Within HISS, interstitial H near the interface of amorphous Al2O3 on amorphous InGa3Zn2O8 (5.7 Å into the amorphous Al2O3 from interface 2, bonded to 1 O at charge +1, bonded to 2 Al at charge -1) (remark: one site in one model; one charge is only metastable; the same calculation in HSE06 missed its lab check) is found to have an ε(+1/0) − E<sub>VBM</sub>, a-InGa<sub>3</sub>Zn<sub>2</sub>O<sub>8</sub> of 6.30 eV.

Within TASK, near-interfacial V_O defect with one N atom added, a-HfO<sub>2</sub> on a-InGa<sub>3</sub>Zn<sub>2</sub>O<sub>8</sub> (2.0 Å into the a-HfO<sub>2</sub> from interface 1) (remark: one site in one model; a metastable level in HSE06; includes a wider rearrangement of the stack; the same calculation in HSE06 missed its lab check) is found to have an ε(+4/+3) − E<sub>VBM</sub>, a-InGa<sub>3</sub>Zn<sub>2</sub>O<sub>8</sub> of 2.35 eV, an ε(+3/+2) − E<sub>VBM</sub>, a-InGa<sub>3</sub>Zn<sub>2</sub>O<sub>8</sub> of 2.34 eV, an ε(+2/+1) − E<sub>VBM</sub>, a-InGa<sub>3</sub>Zn<sub>2</sub>O<sub>8</sub> of 1.42 eV and an ε(+1/0) − E<sub>VBM</sub>, a-InGa<sub>3</sub>Zn<sub>2</sub>O<sub>8</sub> of 1.94 eV.